First-principles data

methylated amorphous SiO2 (a model of SiOCH), with 2.8 Si-CH3 and 1.4 OH per nm², methoxo(methyl)bis(methylcyclopentadienyl)hafnium adsorbed, 1.45 nm² cell
functional: transition-state theory on r²SCAN+rVV10
remark: not checked against measurements; one patch of a glass that a learned potential made; the slab may have a lower form
Arrhenius Ea for molecular desorption at 250 °C: 0.97 eV
log10 of the prefactor of molecular desorption in s⁻¹ at 250 °C: 20.4
decadic logarithm of the molecular desorption rate constant in s⁻¹ at 150 °C: 8.8
decadic logarithm of the molecular desorption rate constant in s⁻¹ at 250 °C: 11.0
decadic logarithm of the molecular desorption rate constant in s⁻¹ at 350 °C: 12.5

bare Mo(110), MoCl5 adsorbed on a full inhibitor layer of methanethiol (bound by MeSH → CH3S* + ½ H2; 7.8 per nm²), less one molecule per cell,, 1.54 nm² cell
functional: transition-state theory on r²SCAN+rVV10
remark: not checked against measurements; each molecule is taken to wait as the bound ion; the adsorbed precursor is ionized, so this holds only at about one per cell; with estimated vibrations
Arrhenius Ea for molecular desorption at 400 °C: 2.61 eV
log10 of the prefactor of molecular desorption in s⁻¹ at 400 °C: 16.8
decadic logarithm of the molecular desorption rate constant in s⁻¹ at 250 °C: -8.3
decadic logarithm of the molecular desorption rate constant in s⁻¹ at 400 °C: -2.7
decadic logarithm of the molecular desorption rate constant in s⁻¹ at 550 °C: 0.9

amorphous Si3N4 surface with 4.3 F atoms and 4.3 NH groups per nm², MoCl5 adsorbed, A = 1.16 nm² per cell
functional: transition-state theory on optB88-vdW//r²SCAN+rVV10
remark: not checked against measurements; one patch of a glass that a learned potential made; the slab has a lower form
Arrhenius Ea for molecular desorption at 250 °C: 0.91 eV
decadic logarithm of the molecular desorption rate constant in s⁻¹ at 150 °C: 6.8
decadic logarithm of the molecular desorption rate constant in s⁻¹ at 250 °C: 8.9
decadic logarithm of the molecular desorption rate constant in s⁻¹ at 350 °C: 10.3
decadic logarithm of the molecular desorption rate constant in s⁻¹ at 450 °C: 11.2

bare Pt(111), tetrakis(dimethylamido)hafnium adsorbed on a full inhibitor layer of acetylacetone (enol) (bound by Hacac → C5H7O2* + ½ H2; 2.4 per nm²), less one molecule per cell,, 1.67 nm² cell
functional: transition-state theory on rev-vdW-DF2//r²SCAN+rVV10
remark: not checked against measurements; with estimated vibrations
Arrhenius Ea for molecular desorption at 250 °C: 0.92 eV
decadic logarithm of the molecular desorption rate constant in s⁻¹ at 150 °C: 8.1
decadic logarithm of the molecular desorption rate constant in s⁻¹ at 250 °C: 10.2
decadic logarithm of the molecular desorption rate constant in s⁻¹ at 350 °C: 11.6

amorphous TiO2 with 4.1 OH per nm², (cyclopentadienyl)trimethoxohafnium adsorbed, 1.46 nm² cell
functional: transition-state theory on optB88-vdW//r²SCAN+rVV10
remark: not checked against measurements; one patch of a glass that a learned potential made
Arrhenius Ea for molecular desorption at 250 °C: 2.09 eV
decadic logarithm of the molecular desorption rate constant in s⁻¹ at 150 °C: -1.1
decadic logarithm of the molecular desorption rate constant in s⁻¹ at 250 °C: 3.7
decadic logarithm of the molecular desorption rate constant in s⁻¹ at 350 °C: 6.9
decadic logarithm of the molecular desorption rate constant in s⁻¹ at 450 °C: 9.3

amorphous HfO2 with 6.7×10¹⁴ OH/cm², (cyclopentadienyl)tris(dimethylamido)hafnium adsorbed on a full inhibitor layer of (dimethylamino)trimethylsilane (bound by SiMe3(NMe2) + H* → SiC3H9* + C2H7N; 2.5 per nm²), less one molecule per cell,, A = 1.19 nm² per cell
functional: transition-state theory on optB88-vdW//r²SCAN+rVV10
remark: not checked against measurements; one patch of a glass that a learned potential made; with estimated vibrations
Arrhenius Ea for molecular desorption at 250 °C: 1.29 eV
decadic logarithm of the molecular desorption rate constant in s⁻¹ at 150 °C: 3.7
decadic logarithm of the molecular desorption rate constant in s⁻¹ at 250 °C: 6.7
decadic logarithm of the molecular desorption rate constant in s⁻¹ at 350 °C: 8.7

monoclinic ZrO2(-111), hydroxylated (4.5 bridging OH per nm²), tetrakis(dimethylamido)molybdenum adsorbed, A = 1.33 nm² per cell
functional: transition-state theory on HSE06-D3(BJ)//r²SCAN+rVV10
remark: not checked against measurements; includes a rearrangement of the surface
Arrhenius Ea for molecular desorption at 250 °C: 1.65 eV
decadic logarithm of the molecular desorption rate constant in s⁻¹ at 150 °C: 2.7
decadic logarithm of the molecular desorption rate constant in s⁻¹ at 250 °C: 6.5
decadic logarithm of the molecular desorption rate constant in s⁻¹ at 350 °C: 9.1
decadic logarithm of the molecular desorption rate constant in s⁻¹ at 450 °C: 10.9

bare TiN(100), MoO2Cl2 adsorbed on a full inhibitor layer of thiophene (bound by thiophene → C4H3S* + ½ H2; 3.9 per nm²), 1.78 nm² cell
functional: transition-state theory on r²SCAN+rVV10
remark: not checked against measurements; its electronic state is in doubt; with estimated vibrations
Arrhenius Ea for molecular desorption at 400 °C: 1.82 eV
log10 of the prefactor of molecular desorption in s⁻¹ at 400 °C: 19.1
decadic logarithm of the molecular desorption rate constant in s⁻¹ at 250 °C: 1.6
decadic logarithm of the molecular desorption rate constant in s⁻¹ at 400 °C: 5.5
decadic logarithm of the molecular desorption rate constant in s⁻¹ at 550 °C: 8.0

bare Cu(111) slab, (cyclopentadienyl)tris(dimethylamido)hafnium adsorbed on a full inhibitor layer of pyrrole (bound by pyrrole → C4H4N* + ½ H2; 4.0 per nm²), A = 1.48 nm² per cell
functional: transition-state theory on optB88-vdW//r²SCAN+rVV10
remark: not checked against measurements; with estimated vibrations
Arrhenius Ea for molecular desorption at 250 °C: 1.02 eV
decadic logarithm of the molecular desorption rate constant in s⁻¹ at 150 °C: 6.9
decadic logarithm of the molecular desorption rate constant in s⁻¹ at 250 °C: 9.3
decadic logarithm of the molecular desorption rate constant in s⁻¹ at 350 °C: 10.9

amorphous Ta2O5 with 4.7 OH per nm², H2 adsorbed on a full inhibitor layer of butylphosphonic acid (bound by BuPO3H2 + OH* → PC4H10O3* + H2O; 4.7 per nm²), 1.27 nm² cell
functional: transition-state theory on optB88-vdW//r²SCAN+rVV10
remark: r2SCAN+rVV10 missed its lab check on layers' densities and losses; one patch of a glass that a learned potential made; the reference surface relaxed to a lower form; the slab has a lower form
Arrhenius Ea for molecular desorption at 250 °C: 0.11 eV
decadic logarithm of the molecular desorption rate constant in s⁻¹ at 150 °C: 12.1
decadic logarithm of the molecular desorption rate constant in s⁻¹ at 250 °C: 12.4
decadic logarithm of the molecular desorption rate constant in s⁻¹ at 350 °C: 12.5
decadic logarithm of the molecular desorption rate constant in s⁻¹ at 450 °C: 12.6

bare W(110), tetrakis(dimethylamido)zirconium adsorbed on a full inhibitor layer of acetylacetone (enol) (bound by Hacac → C5H7O2* + ½ H2; 2.7 per nm²), 1.48 nm² cell
functional: transition-state theory on r²SCAN+rVV10
remark: not checked against measurements; with estimated vibrations
Arrhenius Ea for molecular desorption at 250 °C: 0.67 eV
log10 of the prefactor of molecular desorption in s⁻¹ at 250 °C: 19.0
decadic logarithm of the molecular desorption rate constant in s⁻¹ at 150 °C: 10.9
decadic logarithm of the molecular desorption rate constant in s⁻¹ at 250 °C: 12.5

bare Ru(0001), trihydrido(trimethylamine)aluminium adsorbed on a full inhibitor layer of aniline (bound by aniline → C6H6N* + ½ H2; 1.9 per nm²), less one molecule per cell,, 1.57 nm² cell
functional: transition-state theory on r²SCAN+rVV10
remark: not checked against measurements; with estimated vibrations
Arrhenius Ea for molecular desorption at 250 °C: 4.28 eV
log10 of the prefactor of molecular desorption in s⁻¹ at 250 °C: 16.9
decadic logarithm of the molecular desorption rate constant in s⁻¹ at 150 °C: -34.1
decadic logarithm of the molecular desorption rate constant in s⁻¹ at 250 °C: -24.3
decadic logarithm of the molecular desorption rate constant in s⁻¹ at 350 °C: -17.7

amorphous Si2N2O substrate exposing 1.7 NH2, 3.4 OH and 3.4 NH sites per square nanometer, SiH3Cl adsorbed, A = 1.18 nm² per cell
functional: transition-state theory on r²SCAN+rVV10
remark: not checked against measurements; one patch of a glass that a learned potential made; the slab has a lower form
Arrhenius Ea for molecular desorption at 250 °C: 0.33 eV
log10 of the prefactor of molecular desorption in s⁻¹ at 250 °C: 15.7
decadic logarithm of the molecular desorption rate constant in s⁻¹ at 150 °C: 11.8
decadic logarithm of the molecular desorption rate constant in s⁻¹ at 250 °C: 12.5
decadic logarithm of the molecular desorption rate constant in s⁻¹ at 350 °C: 13.0

bare Co(0001) slab, acetylacetone (enol) adsorbed, A = 0.84 nm² per cell
functional: transition-state theory on optB88-vdW//r²SCAN+rVV10
remark: not checked against measurements
Arrhenius Ea for molecular desorption at 250 °C: 0.96 eV
decadic logarithm of the molecular desorption rate constant in s⁻¹ at 150 °C: 7.6
decadic logarithm of the molecular desorption rate constant in s⁻¹ at 250 °C: 9.8
decadic logarithm of the molecular desorption rate constant in s⁻¹ at 350 °C: 11.2
decadic logarithm of the molecular desorption rate constant in s⁻¹ at 450 °C: 12.2

Cu2O(100) with bridging OH at an areal density of 5.6/nm², standing in for copper's native oxide, dicarbonyl(cyclopentadienyl)cobalt adsorbed, A = 1.43 nm² per cell
functional: transition-state theory on rev-vdW-DF2//r²SCAN+rVV10
remark: not checked against measurements
Arrhenius Ea for molecular desorption at 250 °C: 0.55 eV
decadic logarithm of the molecular desorption rate constant in s⁻¹ at 150 °C: 10.6
decadic logarithm of the molecular desorption rate constant in s⁻¹ at 250 °C: 11.9
decadic logarithm of the molecular desorption rate constant in s⁻¹ at 350 °C: 12.7

amorphous MoO3 with 4.1 OH per nm² (a model of molybdenum's native oxide), MoOCl4 adsorbed, 1.46 nm² cell
functional: transition-state theory on HSE06-D3(BJ)//r²SCAN+rVV10
remark: not checked against measurements; one patch of a glass that a learned potential made
Arrhenius Ea for molecular desorption at 250 °C: 0.87 eV
decadic logarithm of the molecular desorption rate constant in s⁻¹ at 150 °C: 6.7
decadic logarithm of the molecular desorption rate constant in s⁻¹ at 250 °C: 8.7
decadic logarithm of the molecular desorption rate constant in s⁻¹ at 350 °C: 10.0
decadic logarithm of the molecular desorption rate constant in s⁻¹ at 450 °C: 10.9

AlN(0001), with NH2 on three in four of the top Al atoms and NH3 on the rest, bis(cyclopentadienyl)ruthenium adsorbed, 1.00 nm² cell
functional: transition-state theory on ωB97M-V//r²SCAN+rVV10
remark: not checked against measurements; the polar slab has an unscreened field
Arrhenius Ea for molecular desorption at 250 °C: 0.53 eV
decadic logarithm of the molecular desorption rate constant in s⁻¹ at 150 °C: 9.8
decadic logarithm of the molecular desorption rate constant in s⁻¹ at 250 °C: 11.1
decadic logarithm of the molecular desorption rate constant in s⁻¹ at 350 °C: 11.9
decadic logarithm of the molecular desorption rate constant in s⁻¹ at 450 °C: 12.4

H-capped silicon (100)-(2×1) surface, one H on each atom of the dimers, MoO2Cl2 adsorbed on a full inhibitor layer of butylphosphonic acid (bound by BuPO3H2 + H* → PC4H10O3* + H2; 5.1 per nm²), less one molecule per cell,, A = 1.18 nm² per cell
functional: transition-state theory on r²SCAN+rVV10
remark: not checked against measurements; with estimated vibrations
Arrhenius Ea for molecular desorption at 400 °C: 0.83 eV
log10 of the prefactor of molecular desorption in s⁻¹ at 400 °C: 17.4
decadic logarithm of the molecular desorption rate constant in s⁻¹ at 250 °C: 9.3
decadic logarithm of the molecular desorption rate constant in s⁻¹ at 400 °C: 11.1
decadic logarithm of the molecular desorption rate constant in s⁻¹ at 550 °C: 12.3

amorphous Al2O3 with 7.2×10¹⁴ OH/cm², tricarbonyl(cycloheptatriene)molybdenum adsorbed on a full inhibitor layer of aniline (bound by aniline + OH* → C6H6N* + H2O; 4.5 per nm²), less one molecule per cell,, A = 1.11 nm² per cell
functional: transition-state theory on HSE06-D3(BJ)//r²SCAN+rVV10
remark: not checked against measurements; one patch of a glass that a learned potential made; the slab has a lower form; with estimated vibrations
Arrhenius Ea for molecular desorption at 250 °C: 0.63 eV
decadic logarithm of the molecular desorption rate constant in s⁻¹ at 150 °C: 10.4
decadic logarithm of the molecular desorption rate constant in s⁻¹ at 250 °C: 11.8
decadic logarithm of the molecular desorption rate constant in s⁻¹ at 350 °C: 12.8